Compound  Space group  Case  Theory  Remark  Result
Mg4GeSe5  I4/m  -  r2SCAN  -  hole effective mass (harmonic mean over directions) 0.217 m_0; G_VRH 44.03 GPa; E_VRH 107.8 GPa; largest normal-mode wavenumber at the simulation cell's Brillouin-zone center 235.8 cm-1; Poisson's ratio (Voigt–Reuss–Hill average) 0.225; longitudinal wave velocity of the polycrystalline aggregate 5.268 km/s
Sc6Bi2SbS3  C2/m  +1.6% uniaxial strain along [010]  MACE-MPA-0 (machine-learned potential)  without LO-TO splitting  ω_max(Γ) 282 cm-1
face-centered cubic iridium  -  +1.6% biaxial strain in the (111) plane  r²SCAN+D3(BJ)  -  ρλ perpendicular to the c-axis 3.696 10⁻¹⁶ Ω m²; ρλ product along [001] 3.886 10⁻¹⁶ Ω m²; elastic strain energy 17.87 meV per atom; mean in-plane normal stress in the tension-positive convention 12.27 GPa
Nb3Ru  P4/mmm  -  PET-OMAD-S (machine-learned potential)  -  atomic volume 16 A^3/atom